formula; symmetry; functional; remark; highest optical phonon frequency at Γ [1/cm]
Ga1 Hg1 O6 Sn2; R3; SevenNet-0 (machine-learned potential); without LO-TO splitting; 594